First-principles data

Calculations on rhombohedral MgTiO$_{3}$(0001) covered by tetragonal WSi$_{2}$(110) with r²SCAN+rVV10 with HSE06 band edges (remark: this method failed a lab check: a barrier's change between two metals on one substrate) yield an electron barrier of 1.64 eV and a hole barrier of 3.63 eV. Calculations on Pd2Si on 4H-SiC(0001) with r²SCAN with HSE06 band edges (remark: this method failed its lab check) yield an electron barrier of 1.73 eV and a hole barrier of 1.40 eV. Calculations on a PtPb$_{4}$ contact to 3C-SiC(001) with r²SCAN with HSE06 band edges (remark: this method failed its lab check) yield an electron barrier of 0.49 eV and a hole barrier of 1.73 eV. Calculations on an Al contact to 6H-SiC(0001) with r²SCAN with HSE06 band edges (remark: this method failed its lab check) yield an electron barrier of 1.30 eV and a hole barrier of 1.61 eV. As measured, Al on SiC (6H) has a Schottky barrier for electrons of 0.96 eV (300 K, n-type, C face, C-V) and a Schottky barrier for holes of 1.71 eV (p-type, I-V). With r²SCAN with HSE06 band edges, we obtain for a Ti$_{3}$Sb contact to 6H-SiC(0001) (remark: this method failed its lab check) an electron barrier of 0.75 eV and a hole barrier of 2.15 eV. Calculations on a VB contact to O-terminated diamond(001) with r²SCAN with HSE06 band edges (remark: this method failed its lab check) yield an electron barrier of 3.27 eV and a hole barrier of 2.03 eV. With r²SCAN+rVV10 with HSE06 band edges, we obtain for the interface between Re(0001) and Mg-terminated cubic perovskite-structured KMgF$_{3}$(001) an electron barrier of 4.45 eV. With r²SCAN with HSE06 band edges, we obtain for a Zr$_{2}$Rh contact to InGaP$_{2}$(001) (remark: this method failed its lab check) an electron barrier of 0.72 eV and a hole barrier of 1.02 eV. Calculations on La2Ni3 on GaN(000-1) with r²SCAN with HSE06 band edges (remark: this method failed its lab check) yield an electron barrier of 0.78 eV and a hole barrier of 2.37 eV. Calculations on a Sc contact to AlN(10$\bar{1}$0) with r²SCAN with HSE06 band edges (remark: this method failed its lab check) yield an electron barrier of 2.19 eV and a hole barrier of 3.42 eV. With r²SCAN+rVV10 with HSE06 band edges, we obtain for monoclinic BiO$_{2}$(001) covered by orthorhombic NbB(010) (remark: this method failed a lab check: a barrier's change between two metals on one substrate) an electron barrier of -0.06 eV and a hole barrier of 2.37 eV. Calculations on a ScGa$_{3}$ contact to Ge(110) with r²SCAN with HSE06 band edges (remark: this method failed its lab check) yield an electron barrier of 0.44 eV and a hole barrier of 0.21 eV. Calculations on the interface between Os(0001) and rutile-structured MgF$_{2}$(110) with r²SCAN+rVV10 with HSE06 band edges yield an electron barrier of 3.25 eV. With r²SCAN with HSE06 band edges, we obtain for a ScCo contact to H-terminated diamond(001) (remark: this method failed its lab check) an electron barrier of 4.30 eV and a hole barrier of 0.99 eV. Calculations on Im-3m Na(110) on F-43m TiPtGe(110) with r²SCAN+rVV10 with HSE06 band edges (remark: this method failed a lab check: a barrier's change between two metals on one substrate) yield an electron barrier of 1.22 eV and a hole barrier of 0.28 eV. Calculations on ZrSi2 on O-terminated diamond(001) with r²SCAN with HSE06 band edges (remark: this method failed its lab check) yield an electron barrier of 3.19 eV and a hole barrier of 2.11 eV. With DFT-r2SCAN, we obtain for Cl interstitial at the interface between TiN(111) and 4H-SiC(0001) (3.05×10¹⁴ per cm²) (remark: the cell has a built-in field; a lone dopant may differ; an idealized interface; this method failed its lab check on Si and Ge) an electron barrier of 0.63 eV and a hole barrier of 1.97 eV. Calculations on a WB contact to Si(001) with r²SCAN with HSE06 band edges (remark: this method failed its lab check) yield an electron barrier of 0.49 eV and a hole barrier of 0.63 eV. Calculations on cubic ZnS(110) covered by rhombohedral LaCuO$_{3}$(11$\bar{2}$0) with r²SCAN+rVV10 with HSE06 band edges (remark: this method failed a lab check: a barrier's change between two metals on one substrate) yield an electron barrier of 2.95 eV and a hole barrier of 0.45 eV. With r²SCAN with HSE06 band edges, we obtain for a Cd contact to Ge(110) an electron barrier of 0.69 eV and a hole barrier of -0.03 eV. Calculations on a Ni$_{2}$Ge contact to BAs(001) with r²SCAN with HSE06 band edges (remark: this method failed a lab check: a barrier's change between two contacts on one III–V crystal; this method failed a lab check: a barrier's change between two nitrides or other such compounds on Si or Ge) yield an electron barrier of 1.41 eV and a hole barrier of 0.35 eV. With r²SCAN+rVV10 with HSE06 band edges, we obtain for cubic ScF$_{3}$(110) covered by orthorhombic TiSi(001) (remark: this method failed a lab check: a barrier's change between two metals on one substrate) an electron barrier of 1.62 eV and a hole barrier of 7.18 eV. With r²SCAN+rVV10 with HSE06 band edges, we obtain for hexagonal MoSe$_{2}$(0001) covered by bcc Na(111) (remark: this method failed a lab check: a barrier's change between two metals on one substrate) an electron barrier of 0.38 eV and a hole barrier of 1.02 eV. Calculations on Pm-3m Fe4N(111) on R-3c Al2O3(01-12) with r²SCAN+rVV10 with HSE06 band edges (remark: this method failed a lab check: a barrier's change between two metals on one substrate) yield an electron barrier of 3.73 eV and a hole barrier of 4.47 eV.